Calculated properties

YAgTe2 (space group P-421m)
functional: PBEsol, with HSE06's band energies
relative contribution of acoustic phonons to the resistivity for conduction electrons, to the nearest 5 per cent: 0.00 %
momentum relaxation time τm of electrons: 21 fs
electron mobility along the highest-mobility axis (full matrix elements): 120 cm²/Vs
thermopower magnitude at an electron density of 10¹⁸ cm⁻³ from the same model: 420 μV K⁻¹
HSE06 electron DOS effective mass: 0.73 mₑ
acoustic-phonon contribution to the hole resistivity, to the nearest 5%: 5 %

LiScO2 (space group R-3m), carriers: electrons
functional: PBEsol, with HSE06's band energies
relative contribution of acoustic phonons to the resistivity for conduction electrons, to the nearest 5 per cent: 5 %
HSE06 electron DOS effective mass: 2.23 mₑ
conduction-band valley factor: 3.4

Ba2Pb3O8 (space group #12)
functional: PBEsol, with HSE06's band energies
relative contribution of acoustic phonons to the resistivity for conduction electrons, to the nearest 5 per cent: 0.00 %
momentum relaxation time τm of electrons: 21 fs
electron mobility along the highest-mobility axis (full matrix elements): 110 cm²/Vs
thermopower magnitude at an electron density of 10¹⁸ cm⁻³ from the same model: 330 μV K⁻¹
HSE06 electron DOS effective mass: 0.41 mₑ
weighted electron mobility μ(m*_DOS/me)^(3/2): 23 cm²/Vs

CuHg2BS4 (space group I-4)
functional: PBEsol, with HSE06's band energies
relative contribution of acoustic phonons to the resistivity for conduction electrons, to the nearest 5 per cent: 5 %
momentum relaxation time τm of electrons: 57 fs
electron mobility along the highest-mobility axis (full matrix elements): 630 cm²/Vs
thermopower magnitude at an electron density of 10¹⁸ cm⁻³ from the same model: 260 μV K⁻¹
HSE06 electron DOS effective mass: 0.18 mₑ
μn in the basal plane of a hexagonal, trigonal or tetragonal structure: 630 cm²/Vs

Na2CuP (space group Cmcm)
functional: PBEsol, with HSE06's band energies
relative contribution of acoustic phonons to the resistivity for conduction electrons, to the nearest 5 per cent: 5 %
momentum relaxation time τm of electrons: 27 fs
electron mobility along the highest-mobility axis (full matrix elements): 320 cm²/Vs
thermopower magnitude at an electron density of 10¹⁸ cm⁻³ from the same model: 360 μV K⁻¹
HSE06 electron DOS effective mass: 0.43 mₑ
weighted electron mobility μ(m*_DOS/me)^(3/2): 44 cm²/Vs

defect chalcopyrite cadmium indium telluride
functional: PBEsol, with HSE06's band energies
relative contribution of acoustic phonons to the resistivity for conduction electrons, to the nearest 5 per cent: 0.00 %
momentum relaxation time τm of electrons: 85 fs
electron mobility along the highest-mobility axis (full matrix elements): 1100 cm²/Vs
thermopower magnitude at an electron density of 10¹⁸ cm⁻³ from the same model: 230 μV K⁻¹
HSE06 electron DOS effective mass: 0.14 mₑ
μn in the basal plane of a hexagonal, trigonal or tetragonal structure: 1100 cm²/Vs

chalcopyrite-type BeSiP2, carriers: electrons
functional: PBEsol, with HSE06's band energies
relative contribution of acoustic phonons to the resistivity for conduction electrons, to the nearest 5 per cent: 35 %
HSE06 electron DOS effective mass: 0.90 mₑ

2H-WS2 (space group P63/mmc), carriers: both
functional: PBEsol, with HSE06's band energies
relative contribution of acoustic phonons to the resistivity for conduction electrons, to the nearest 5 per cent: 25 %
HSE06 electron DOS effective mass: 1.80 mₑ
hole mobility μh along the most favorable axis, calculated with full matrix elements: 820 cm²/Vs
basal-plane hole mobility (tetragonal, trigonal or hexagonal crystal): 820 cm²/Vs
μh along c (tetragonal, trigonal or hexagonal): 430 cm²/Vs
hole weighted mobility μw (mobility × DOS mass^(3/2)): 340 cm²/Vs

monoclinic digallium trisulfide (space group #9)
functional: PBEsol, with HSE06's band energies
relative contribution of acoustic phonons to the resistivity for conduction electrons, to the nearest 5 per cent: 5 %
momentum relaxation time τm of electrons: 27 fs
electron mobility along the highest-mobility axis (full matrix elements): 180 cm²/Vs
thermopower magnitude at an electron density of 10¹⁸ cm⁻³ from the same model: 300 μV K⁻¹
HSE06 electron DOS effective mass: 0.29 mₑ
weighted electron mobility μ(m*_DOS/me)^(3/2): 24 cm²/Vs

chalcopyrite silver thioaluminate
functional: PBEsol, with HSE06's band energies
relative contribution of acoustic phonons to the resistivity for conduction electrons, to the nearest 5 per cent: 5 %
momentum relaxation time τm of electrons: 47 fs
electron mobility along the highest-mobility axis (full matrix elements): 330 cm²/Vs
thermopower magnitude at an electron density of 10¹⁸ cm⁻³ from the same model: 270 μV K⁻¹
HSE06 electron DOS effective mass: 0.24 mₑ
μn in the basal plane of a hexagonal, trigonal or tetragonal structure: 320 cm²/Vs

orthorhombic LaScO3 (space group Pnma)
functional: PBEsol, with HSE06's band energies
relative contribution of acoustic phonons to the resistivity for conduction electrons, to the nearest 5 per cent: 5 %
momentum relaxation time τm of electrons: 15 fs
electron mobility along the highest-mobility axis (full matrix elements): 22 cm²/Vs
thermopower magnitude at an electron density of 10¹⁸ cm⁻³ from the same model: 480 μV K⁻¹
HSE06 electron DOS effective mass: 1.37 mₑ
weighted electron mobility μ(m*_DOS/me)^(3/2): 30 cm²/Vs

PtS2 (space group R-3m)
functional: PBEsol, with HSE06's band energies
relative contribution of acoustic phonons to the resistivity for conduction electrons, to the nearest 5 per cent: 35 %
momentum relaxation time τm of electrons: 49 fs
electron mobility along the highest-mobility axis (full matrix elements): 180 cm²/Vs
thermopower magnitude at an electron density of 10¹⁸ cm⁻³ from the same model: 510 μV K⁻¹
HSE06 electron DOS effective mass: 1.90 mₑ
in-plane electron mobility (ab plane): 180 cm²/Vs

ordered Hg0.25Cd0.75S (space group #215)
functional: PBEsol, with HSE06's band energies
relative contribution of acoustic phonons to the resistivity for conduction electrons, to the nearest 5 per cent: 5 %
momentum relaxation time τm of electrons: 45 fs
electron mobility along the highest-mobility axis (full matrix elements): 510 cm²/Vs
thermopower magnitude at an electron density of 10¹⁸ cm⁻³ from the same model: 220 μV K⁻¹
HSE06 electron DOS effective mass: 0.15 mₑ
weighted electron mobility μ(m*_DOS/me)^(3/2): 29 cm²/Vs

Ag2InAlSe4 (space group #82)
functional: PBEsol, with HSE06's band energies
relative contribution of acoustic phonons to the resistivity for conduction electrons, to the nearest 5 per cent: 5 %
momentum relaxation time τm of electrons: 72 fs
electron mobility along the highest-mobility axis (full matrix elements): 850 cm²/Vs
thermopower magnitude at an electron density of 10¹⁸ cm⁻³ from the same model: 230 μV K⁻¹
HSE06 electron DOS effective mass: 0.14 mₑ
μn in the basal plane of a hexagonal, trigonal or tetragonal structure: 820 cm²/Vs

PrScO3 (space group Pnma)
functional: PBEsol, with HSE06's band energies
relative contribution of acoustic phonons to the resistivity for conduction electrons, to the nearest 5 per cent: 5 %
momentum relaxation time τm of electrons: 9 fs
electron mobility along the highest-mobility axis (full matrix elements): 13 cm²/Vs
thermopower magnitude at an electron density of 10¹⁸ cm⁻³ from the same model: 590 μV K⁻¹
HSE06 electron DOS effective mass: 3.07 mₑ
weighted electron mobility μ(m*_DOS/me)^(3/2): 48 cm²/Vs

CdI2-type SiS2 (space group P-3m1)
functional: PBEsol, with HSE06's band energies
relative contribution of acoustic phonons to the resistivity for conduction electrons, to the nearest 5 per cent: 30 %
momentum relaxation time τm of electrons: 20 fs
electron mobility along the highest-mobility axis (full matrix elements): 130 cm²/Vs
thermopower magnitude at an electron density of 10¹⁸ cm⁻³ from the same model: 530 μV K⁻¹
HSE06 electron DOS effective mass: 2.39 mₑ
in-plane electron mobility (ab plane): 130 cm²/Vs